Computed values

LAK on r²SCAN geometries gives an O atom (bonded to 2 In and 2 Zn; 3.43 Å from the defect) at interstitial H (charge -1; as a hydroxyl; nearest metals Zn at 2.4 Å, In at 2.5 Å, Zn at 2.8 Å, Zn at 2.8 Å and Zn at 2.9 Å) in amorphous In-Zn-O with In:Zn = 2:1 (remark: such values missed their lab check; a learned potential made the glass; it may ionize in a larger cell; metals trap two of the electrons, and in HSE06 such forms are almost never as stable as charge +1; includes a lasting rearrangement of the glass; the sign means little, as η is near 1) a quadrupole coupling C_Q of ¹⁷O of 2.55 MHz.
DFT-r2SCAN predicts that an O atom (bonded to 1 In and 2 Ga at 1.82 to 2.10 Å) in a-InGaZnO (In:Ga:Zn = 1:4:1) (defect-free quenched configuration #7) (remark: such values missed their lab check; a learned potential made the glass) has a quadrupole coupling C_Q of ¹⁷O of 4.75 MHz and a field-gradient asymmetry η of 0.65.